First-principles data

C3H14F2N2O13S2U2 (P2_1) / r2SCAN+rVV10 / electron occupation of the 2p subshell per nitrogen atom 4.0 / VBM-referenced center of mass of the occupied N 2p partial DOS -6.41 eV / electron occupation of the 1s subshell per hydrogen atom 0.6 / VBM-referenced center of mass of the occupied H 1s partial DOS -5.21 eV / electron occupation of the 6d subshell per uranium atom 1.6 / VBM-referenced center of mass of the occupied U 6d partial DOS -3.42 eV
Ba2Ca3Sr7 (P2/m) / r2SCAN / electron occupation of the 5p subshell per barium atom 6.0 / mean energy of the filled barium 5p states measured from the Fermi level -14.77 eV
Co3Ta2 (Fdd2) / r2SCAN / electron occupation of the 5d subshell per tantalum atom 4.0 / mean energy of the filled tantalum 5d states measured from the Fermi level -2.84 eV / electron occupation of the 3d subshell per cobalt atom 7.9 / mean energy of the filled cobalt 3d states measured from the Fermi level -2.07 eV
As2CaI8 (P-1) / r2SCAN+rVV10 / electron occupation of the 4s subshell per arsenic atom 1.9 / VBM-referenced center of mass of the occupied As 4s partial DOS -10.15 eV / electron occupation of the 4p subshell per arsenic atom 2.8 / electron occupation of the 5p subshell per iodine atom 5.2 / VBM-referenced center of mass of the occupied I 5p partial DOS -1.40 eV
Ba2Au4In3Ge (P-4m2) / r2SCAN / electron occupation of the 5p subshell per barium atom 6.0 / mean energy of the filled barium 5p states measured from the Fermi level -13.79 eV / electron occupation of the 5d subshell per gold atom 9.6 / mean energy of the filled gold 5d states measured from the Fermi level -4.78 eV / electron occupation of the 5s subshell per indium atom 1.5 / mean energy of the filled indium 5s states measured from the Fermi level -5.47 eV
Sn2TeAt2 (R-3m) / r2SCAN+rVV10 / electron occupation of the 5s subshell per tin atom 1.9 / VBM-referenced center of mass of the occupied Sn 5s partial DOS -6.31 eV / electron occupation of the 5p subshell per tin atom 1.9 / electron occupation of the 5s subshell per tellurium atom 1.8 / VBM-referenced center of mass of the occupied Te 5s partial DOS -11.45 eV / electron occupation of the 5p subshell per tellurium atom 4.4
I6Li2Pt (R-3) / r2SCAN+rVV10 / electron occupation of the 5d subshell per platinum atom 8.7 / VBM-referenced center of mass of the occupied Pt 5d partial DOS -3.56 eV / electron occupation of the 5p subshell per iodine atom 5.3 / VBM-referenced center of mass of the occupied I 5p partial DOS -1.76 eV
FeGe2In3Sc3 (P-62m) / r2SCAN / electron occupation of the 3d subshell per scandium atom 1.9 / mean energy of the filled scandium 3d states measured from the Fermi level -1.95 eV / electron occupation of the 3d subshell per iron atom 6.9 / mean energy of the filled iron 3d states measured from the Fermi level -1.96 eV / electron occupation of the 5s subshell per indium atom 1.1 / mean energy of the filled indium 5s states measured from the Fermi level -6.40 eV
AgCl2Li (I-42d) / r2SCAN / electron occupation of the 4d subshell per silver atom 9.9 / VBM-referenced center of mass of the occupied Ag 4d partial DOS -1.57 eV / electron occupation of the 3p subshell per chlorine atom 5.7 / VBM-referenced center of mass of the occupied Cl 3p partial DOS -2.63 eV
Au2BaMg10 (Fmmm) / r2SCAN / electron occupation of the 5p subshell per barium atom 6.0 / mean energy of the filled barium 5p states measured from the Fermi level -13.66 eV / electron occupation of the 5d subshell per gold atom 9.8 / mean energy of the filled gold 5d states measured from the Fermi level -4.98 eV
H2ILaO2 (P2_1/m) / r2SCAN / electron occupation of the 5d subshell per lanthanum atom 1.2 / VBM-referenced center of mass of the occupied La 5d partial DOS -3.69 eV / electron occupation of the 4f subshell per lanthanum atom 0.2 / VBM-referenced center of mass of the occupied La 4f partial DOS -2.81 eV / electron occupation of the 2p subshell per oxygen atom 4.9 / VBM-referenced center of mass of the occupied O 2p partial DOS -3.87 eV
Hf3V4P4 (Immm) / r2SCAN / electron occupation of the 5d subshell per hafnium atom 3.2 / mean energy of the filled hafnium 5d states measured from the Fermi level -3.16 eV / electron occupation of the 3d subshell per vanadium atom 4.1 / mean energy of the filled vanadium 3d states measured from the Fermi level -2.08 eV / electron occupation of the 3p subshell per phosphorus atom 3.7 / mean energy of the filled phosphorus 3p states measured from the Fermi level -4.87 eV